Simulation summary

Formula; Space group; Case; Theory; Remark; Result
MgZn3Se4; P-43m; substitutional boron on the selenium site, ordered alloy; HSE06; this charge state isn't settled; "nearest-neighbour distance dNN of B (neighbour: Zn), charge 0 2.12 angstrom; B off-site displacement, q = 0 0.33 angstrom; nearest-neighbour distance dNN of B (neighbour: Zn), charge -1 2.06 angstrom; B off-site displacement, q = -1 0.29 angstrom; nearest-neighbour distance dNN of B (neighbour: Zn), charge -2 2.03 angstrom; B off-site displacement, q = -2 0.13 angstrom"
MgZn7Se8; F-43m; interstitial B, an ordered alloy; HSE06; -; "nearest-neighbour distance dNN of B (neighbour: Zn), charge +1 1.94 angstrom; nearest-neighbour distance dNN of B (neighbour: Se), charge 0 1.86 angstrom; nearest-neighbour distance dNN of B (neighbour: Se), charge -1 1.94 angstrom"